AcLuTe3 (Cmcm) / HSE06 hybrid DFT / formation energy per atom: -1.75 eV per atom
Pd₂AuIn (P4/mmm, No. 123) / DFT-LDA / formation energy per atom: -0.46 eV per atom
In₂Ga₅P₇ (I-4m2, No. 119) / r2SCAN meta-GGA / formation energy per atom: -0.46 eV per atom
Pd3Ag (Pm-3m) / HSE06 hybrid DFT / formation energy per atom: -0.07 eV per atom
Hg₃SeTe₂ (P3m1, No. 156) / HSE06 hybrid DFT (remark: doubtful: it includes the strain energy of another functional's geometry) / formation energy per atom: -0.27 eV per atom
Ag₂HgGeTe₄ (I-42m, No. 121) / BEEF-vdW / formation energy per atom: -0.07 eV per atom
YPd₂B₂C (yttrium palladium borocarbide) (I4/mmm, No. 139) / DFT-LDA (remark: doubtful: it includes the strain energy of another functional's geometry) / formation energy per atom: -0.55 eV per atom
Au₂AgZn (P4/mmm, No. 123) / DFT (PBEsol) / formation energy per atom: -0.16 eV per atom
HgZn₄TeS₄ (P1, No. 1) / PET-OMAD-S (machine-learned potential) / formation energy per atom: -0.60 eV per atom
Hf4InGeN2 (P-6m2) / PBEsol+SOC (remark: doubtful: it includes the strain energy of another functional's geometry) / formation energy per atom: -1.22 eV per atom
Pb2Sn2Se2TeS (Pmm2) / vdW-DF2 / formation energy per atom: -0.53 eV per atom
Mo₃SnS₆Se₂ (P3m1, No. 156) / SOGGA (remark: doubtful: it includes the strain energy of another functional's geometry) / formation energy per atom: -0.64 eV per atom
Hf₂SnSSe₅ (P3m1, No. 156) / r2SCAN+D3(BJ) / formation energy per atom: -1.23 eV per atom
Al₄Sb₃P (P-43m, No. 215) / r2SCAN meta-GGA / formation energy per atom: -0.34 eV per atom
beta-copper(I) tetraiodomercurate(II) (I-42m, No. 121) / PET-MAD-S 1.6 (machine-learned potential) / formation energy per atom: -0.41 eV per atom
Na3AuO (Pm-3m) / DFT (PBEsol) / formation energy per atom: -0.78 eV per atom
Zr3HfCN3 (I4mm) / MACE-MPA-0 (machine-learned potential) / formation energy per atom: -1.60 eV per atom
In4As3Sb (P3m1) / r2SCAN meta-GGA / formation energy per atom: -0.32 eV per atom
Ca₃PbO₅ (P-43m, No. 215) / HSE06 hybrid DFT / formation energy per atom: -2.07 eV per atom
half-Heusler LiInGe (F-43m) / LAK (remark: doubtful: it includes the strain energy of another functional's geometry) / formation energy per atom: -0.26 eV per atom
NaLi₅Cl₃Br₃ (P1, No. 1) / BEEF-vdW (remark: doubtful: it includes the strain energy of another functional's geometry) / formation energy per atom: -1.85 eV per atom
RbNaCaH₄ (I4mm, No. 107) / OFR2 / formation energy per atom: -0.31 eV per atom
MgLu₃O (Pm-3m, No. 221) / r2SCAN meta-GGA / formation energy per atom: -1.23 eV per atom
Be₂SSe (I-42d, No. 122) / vdW-DF3-opt1 (remark: doubtful: it includes the strain energy of another functional's geometry) / formation energy per atom: -1.06 eV per atom
SrNiZnGa (R3m) / MACE-MPA-0 (machine-learned potential) / formation energy per atom: -0.32 eV per atom
ZrTiAg (P4/mmm) / HSE06 hybrid DFT / formation energy per atom: -0.04 eV per atom
KYLuF₇ (Amm2, No. 38) / PET-MAD-S 1.6+D3(BJ) (machine-learned potential) / formation energy per atom: -4.19 eV per atom
MgBi₂O₄ (C2/m, No. 12) / r2SCAN+D3(BJ)-ATM / formation energy per atom: -1.75 eV per atom
V₂Ti₂CN (Pm, No. 6) / r2SCAN+D3(BJ) / formation energy per atom: -0.99 eV per atom
HgZn₄S₃Te₂ (Imm2, No. 44) / vdW-DF-C09 / formation energy per atom: -0.52 eV per atom
TiMoHfC₃ (P3m1, No. 156) / optB88-vdW / formation energy per atom: -0.20 eV per atom
Pt3B2 (R-3c) / HSE06 hybrid DFT (remark: doubtful: it includes the strain energy of another functional's geometry) / formation energy per atom: -0.33 eV per atom